{"compound": "cleavage of the Si-N bond in Si(NH2)2(OH)-NH2 (Si3N4 cluster model) by aqueous HF in the presence of H3PO4", "system": "3 additional explicit water molecules, 1 M preassociated etchant, associative pathway", "method": "ωB97M-V/SMD//B3LYP-D4", "remark": "this method missed its lab check; ωB97M-V's Si-N barriers are far below those from measured etch rates", "Δ‡G at 25 °C (greatest increase from the reactants or any preceding local minimum, counting those off the path) [kJ/mol]": 43.0, "log10 of the Eyring rate constant per bond (s⁻¹) at 25 °C and 1 M preassociated etchant": 5.3}
{"compound": "aqueous-phase scission of the silicon–germanium bond in Si(GeH3)(OH)2-GeH3 (a molecular model for SiGe) by the OH⁻ ion", "system": "explicit solvation by 6 further H2O, 1 mol dm⁻³ etchant, by an associative mechanism", "method": "LC-ωPBE-D3(BJ)/SMD//B3LYP-D4", "remark": "this method missed its lab check; ωB97M-V's barriers for Ge and SiGe are far above those from measured etch rates", "ΔG‡ at 25 °C (maximum rise in G from the reactants or any prior minimum) [kJ/mol]": 56.6, "log10(k_Eyring/s⁻¹) per bond at 25 °C with 1 mol/L etchant": 2.9}
{"compound": "the aqueous cleavage of the In-O bond of InCl2(H2O)-OIn(OH)2(H2O) (a cluster model of In2O3) by F⁻", "system": "3 further explicit waters, etchant at 1 mol/L, a path on which the metal first binds the new group", "method": "ωB97M-V/C-PCM//B3LYP-D4", "remark": "this method missed its lab check; the metal has fewer neighbors than in many solids, so may react far more easily than its film; the metal may hold too few waters; ωB97M-V's barriers on metals are below measured ones; forms with a further bridge, which can be much lower, were left out", "ΔG‡ at 25 °C (maximum rise in G from the reactants or any prior minimum) [kJ/mol]": 50.9, "log10(k_Eyring/s⁻¹) per bond at 25 °C with 1 mol/L etchant": 3.9}
{"compound": "the aqueous cleavage of the Si-O bond of Si(OH)F2-OH by HO2⁻ (keeping its O-O bond)", "system": "3 further explicit waters, etchant at 1 mol/L, associative path", "method": "DLPNO-CCSD(T)/CBS//B3LYP-D4 plus ωB97M-V/SMD solvation", "remark": "this method missed its lab check", "Δ‡G at 25 °C (greatest increase from the reactants or any preceding local minimum, counting those off the path) [kJ/mol]": 94.2, "log10(k_Eyring/s⁻¹) per bond at 25 °C with 1 mol/L etchant": -3.7}
{"compound": "the aqueous cleavage of the Hf-O bond of Hf(OH)3-OZr(OH)3 (a cluster model of doped or mixed HfO2) by HF with H3O⁺", "system": "3 further explicit waters, etchant at 1 mol/L, its parts already together, a second alternative to the lowest path found, a path on which the metal first binds the new group", "method": "PBE0-D3(BJ)/SMD//B3LYP-D4", "remark": "this method missed its lab check; the metal has fewer neighbors than in many solids, so may react far more easily than its film; the metal may hold too few waters; ωB97M-V's barriers on metals are below measured ones; forms with a further bridge, which can be much lower, were left out", "ΔG‡ at 25 °C (maximum rise in G from the reactants or any prior minimum) [kJ/mol]": 54.2}
{"compound": "H3PO4/H3O⁺ etching of the Si–O bond of Si(OH)2–O in the cyclic cluster Si(OH)2O(SiH2O)2 modelling strained SiO2, in aqueous solution", "system": "3 additional explicit water molecules, 1 M preassociated etchant, associative pathway", "method": "PBE0-D3(BJ)/SMD//B3LYP-D4", "remark": "this method missed its lab check", "ΔG‡ at 25 °C (maximum rise in G from the reactants or any prior minimum) [kJ/mol]": 65.3, "log10 of the Eyring rate constant per bond (s⁻¹) at 25 °C and 1 M preassociated etchant": 1.3}
{"compound": "aqueous cleavage of the Si-Si bond of SiF2-Si on an edge of a ten-atom cage cut from silicon and capped with H, as on a (100) face (a cluster model of silicon) by acid hydrolysis with H3O⁺", "system": "3 further explicit waters, etchant at 1 mol/L, a second alternative to the lowest path found, direct path with no adduct", "method": "r²SCAN-D4/SMD//B3LYP-D4", "remark": "this method missed its lab check; probably too high, as the hydronium must stay beside the bond", "ΔG‡ at 25 °C (maximum rise in G from the reactants or any prior minimum) [kJ/mol]": 135.5}
{"compound": "aqueous oxidation of the Ge-Ge bond of Ge(OH)2-Ge on an edge of a ten-atom cage cut from germanium and capped with H, as on a (100) face (a cluster model of germanium) by peracetic acid", "system": "3 additional explicit water molecules, 1 M etchant, stepwise oxidation", "method": "LC-ωPBE-D3(BJ)/SMD//B3LYP-D4", "remark": "this method missed its lab check; B3LYP-D4 and ωB97M-V disagree, so the saddle may be misplaced; ωB97M-V's barriers for Ge and SiGe are far above those from measured etch rates", "ΔG‡ at 25 °C (maximum rise in G from the reactants or any prior minimum) [kJ/mol]": 125.1, "log10(k_Eyring/s⁻¹) per bond at 25 °C with 1 mol/L etchant": -9.1}
{"compound": "the aqueous oxidation of the Si-H bond of SiH(CH3)2-H (a cluster model of hydrogen-rich SiC or SiCO) by HO2⁻", "system": "3 further explicit waters, etchant at 1 mol/L, an alternative to the lowest path found, multistep oxidation", "method": "ωB97M-V/SMD//B3LYP-D4", "remark": "this method missed its lab check", "ΔG‡ at 25 °C (maximum rise in G from the reactants or any prior minimum) [kJ/mol]": 90.7}
{"compound": "Si–C bond cleavage in the low-k organosilicate cluster model Si(OH)F2–CH3 by OH⁻ with N(CH3)4⁺ in aqueous solution", "system": "3 additional explicit water molecules, 1 M preassociated etchant, associative pathway", "method": "PBE0-D3(BJ)/SMD//B3LYP-D4", "remark": "this method missed its lab check", "ΔG‡ at 25 °C (maximum rise in G from the reactants or any prior minimum) [kJ/mol]": 138.8, "log10 of the Eyring rate constant per bond (s⁻¹) at 25 °C and 1 M preassociated etchant": -11.5}
{"compound": "aqueous-phase scission of the silicon–germanium bond in Si(OH)F2-GeH3 (a molecular model for SiGe) by the HF2⁻ ion", "system": "3 additional explicit water molecules, 1 M etchant, associative pathway, not the lowest path found", "method": "r²SCAN-D4/SMD//B3LYP-D4", "remark": "this method missed its lab check; ωB97M-V's barriers for Ge and SiGe are far above those from measured etch rates", "ΔG‡ at 25 °C (maximum rise in G from the reactants or any prior minimum) [kJ/mol]": 44.6}
{"compound": "the aqueous cleavage of the Ge-Si bond of Ge(OH)3-SiH3 (a cluster model of SiGe) by HF with H3O⁺", "system": "3 further explicit waters, etchant at 1 mol/L, its parts already together, an alternative to the lowest path found, associative path", "method": "LC-ωPBE-D3(BJ)/SMD//B3LYP-D4", "remark": "this method missed its lab check; ωB97M-V's barriers for Ge and SiGe are far above those from measured etch rates", "ΔG‡ at 25 °C (maximum rise in G from the reactants or any prior minimum) [kJ/mol]": 212.5}
{"compound": "hydrolysis of the Ge–O bond in the SiGe cluster model Ge(SiH3)3-OH by H2O in aqueous solution", "system": "+3 explicit H2O, pure H2O, direct, no adduct", "method": "ωB97M-V/C-PCM//B3LYP-D4", "remark": "this method missed its lab check", "ΔG‡ at 25 °C (maximum rise in G from the reactants or any prior minimum) [kJ/mol]": 109.0, "log10 of the pseudo-first-order Eyring rate constant per bond in s⁻¹ at 25 °C in pure water": -6.3}
{"compound": "Si–O bond cleavage in Si(OSiH3)(OH)2-OH (SiO2 cluster model) by HF with HCl in aqueous solution", "system": "3 more waters included explicitly, 1 mol dm⁻³ etchant with its components already associated, proceeds associatively, not by the lowest path found", "method": "LC-ωPBE-D3(BJ)/SMD//B3LYP-D4", "remark": "this method missed its lab check", "ΔG‡ at 25 °C (maximum rise in G from the reactants or any prior minimum) [kJ/mol]": 60.6}
{"compound": "the aqueous oxidation of the In-As bond of In(OH)2(H2O)-AsH2 (a cluster model of InAs) by H2O2", "system": "2 further explicit waters, etchant at 1 mol/L, an alternative to the lowest path found, multistep oxidation", "method": "r²SCAN-D4/SMD//B3LYP-D4", "remark": "this method missed its lab check; the metal has fewer neighbors than in many solids, so may react far more easily than its film; the metal may hold too few waters; ωB97M-V's barriers on metals are below measured ones", "ΔG‡ at 25 °C (maximum rise in G from the reactants or any prior minimum) [kJ/mol]": 77.2}
{"compound": "aqueous-phase scission of the molybdenum–oxygen bond in MoO2(OH)-OMoO2OH (a molecular model for MoO3) by the HF2⁻ ion", "system": "explicit solvation by 2 further H2O, 1 mol dm⁻³ etchant, mechanism in which the metal first coordinates the new ligand", "method": "PBE0-D3(BJ)/SMD//B3LYP-D4", "remark": "this method missed its lab check; the metal has fewer neighbors than in many solids, so may react far more easily than its film; the metal may hold too few waters; ωB97M-V's barriers on metals are below measured ones; forms with a further bridge, which can be much lower, were left out", "ΔG‡ at 25 °C (maximum rise in G from the reactants or any prior minimum) [kJ/mol]": 27.7, "log10(k_Eyring/s⁻¹) per bond at 25 °C with 1 mol/L etchant": 7.9}